tetragonal Hf<sub>2</sub>ZrGeO<sub>8</sub> (I-42m, #121) | DFT (r2SCAN) | magnetization M: 0.0 μB/atom
tetragonal NaZnPSe<sub>4</sub> (I-4, #82) | hybrid DFT (HSE06) | computed direct gap E<sub>g</sub>^dir: 3.11 eV
cubic PbPd<sub>3</sub>O<sub>4</sub> (Pm-3n, #223) | DFT (PBE) | magnetization M: 0.0 μB/atom
monoclinic CdMnV<sub>2</sub>O<sub>6</sub> (P2<sub>1</sub>/m, #11) | PBE+U | formation energy: -2.2 eV per atom
trigonal BaMgO<sub>2</sub> (P3<sub>1</sub>21, #152) | hybrid DFT (HSE06) | computed direct gap E<sub>g</sub>^dir: 4.82 eV
cubic Laves phase LuAl2 (Fd-3m) | DFT (r2SCAN) | density ρ: 6.65 g/cc | E<sub>compound</sub> − E<sub>competing</sub> phases: -87 meV/atom | cohesive energy per atom: 4.38 eV per atom | total DOS at the Fermi energy: 0.56 per eV per atom [observed: density 6.552 g/cm³ (X-ray density)]
rhombohedral Cr<sub>2</sub>O<sub>3</sub> (chromia) (R-3c, #167) | r2SCAN+rVV10 | incompressibility: 240 GPa [observed: bulk modulus 238 GPa (corundum type, Birch-Murnaghan fit, K' fixed at 4)]
tetragonal Yb<sub>3</sub>O<sub>4</sub>Cl (P4/mmm, #123) | DFT (r2SCAN) | average volume per atom: 16 Å^3/atom